Simulation summary

| formula | system | method | net Bader charge on the adsorbate [e] | work function change on adsorption [eV] |
|---|---|---|---|---|
| tricarbonyl(2,3-dimethylbutadiene)ruthenium adsorbed on Ru(0001), with a full layer of H in fcc hollows | intact molecule, surface coverage 0.99 nm^-2 | r2SCAN+rVV10 | 0.00 | 0.48 |